Computed values

Formula, Symmetry, System, Functional, Remark, Result
Nb5Fe(100) surface, Cmmm, slab thickness = 9.1 Å, r2SCAN, -, density of states N(E) averaged over approximately EF ± 0.2 eV 0.983 states/eV per atom; spin polarization P close to the Fermi level 4.38 %; largest atomic spin magnetic moment 2.111 μB
AuZn5(001) surface, P2_1/m, slab thickness = 11.3 Å, HSE06, doubtful, density of states N(E) averaged over approximately EF ± 0.2 eV 0.237 states/eV per atom
Pd5Cu5B2, F-43m, "V_Cu⁰ (14-fold site), 24-atom supercell, referenced to the pure elements", HSE06, doubtful: it includes the strain energy of another functional's geometry, energy of formation 1.23 eV
Mg2HgTe3, Cc, "Ag_Mg (site 1 of 2), with 25% silver", LDA, -, calculated largest energy gap near the Fermi level 0.737 eV; calculated energy of the lowest unoccupied state relative to the highest occupied state 0.000 eV
YAlN2(010) surface, Pna2_1, slab thickness = 3.5 Å, HSE06, -, "calculated direct gap Eg,dir 2.499 eV"
Ti2Cr2C3N(11-20) surface, R-3m, slab thickness = 5.9 Å, HISS, -, E_vac − EF 4.04 eV
Hf2CN(100) surface, P4/nmm, slab thickness = 8.0 Å, PET-OMAD-S (machine-learned potential), -, surface energy per unit area 3.32 J m-2
CdZn2SSe2, I-4m2, "Zn_Cd⁰, 30-atom supercell, referenced to the pure elements", MACE-MPA-0+D3(BJ) (machine-learned potential), -, energy of formation -0.20 eV